First-principles data

- polar Pca2_1 Hf$_{0.5}$Zr$_{0.5}$O$_2$(001) slab between the (110) faces of two tungsten electrodes shorted together, 8 cation planes thick, ordered alloy, bcc W strained to fit the film, abrupt single-domain model, polarization counted from cubic fluorite, with 1/2 F added for each outermost cation at its top interface, at the top electrode: TASK on r²SCAN+rVV10 geometries (remark: the same calculation in r2SCAN+rVV10 missed its lab check; includes any change in the interface's bonding) change in electron Schottky barrier height on polarization reversal (P away from minus toward the electrode) -0.56 eV
- polar Pca2_1 Hf$_{0.5}$Zr$_{0.5}$O$_2$(111) slab between the (0001) faces of two ruthenium electrodes shorted together, 6 cation planes thick, ordered alloy, hcp Ru strained to fit the film, abrupt single-domain model, polarization counted from cubic fluorite, with Nb in place of all the outermost cations and 1/2 O added for each outermost cation at its top interface, at the bottom electrode: LDA on r²SCAN+rVV10 geometries (remark: the same calculation in r2SCAN+rVV10 missed its lab check; includes any change in the interface's bonding) change in electron Schottky barrier height on polarization reversal (P away from minus toward the electrode) -0.10 eV
- a shorted capacitor of tetragonal (P4mm) PbTiO3 (001) between SrO-ended SrRuO3(001) electrodes, 17 cation planes thick, ending in TiO2, cubic perovskite SrRuO3 strained to fit the film, abrupt single-domain model, with Hf in place of all the outermost cations at its top interface, at the bottom electrode: spin-polarized r²SCAN+rVV10 on geometries relaxed without spin (remark: the same calculation in r2SCAN+rVV10 missed its lab check; sensitive to spin; a band edge is near the Fermi level in r2SCAN+rVV10, so carriers may spill into the film; carriers spilled into the film in r2SCAN+rVV10, so barriers and fields reflect a pinned band edge, not the interface; includes any change in the interface's bonding) change in electron Schottky barrier height on polarization reversal (P away from minus toward the electrode) 1.78 eV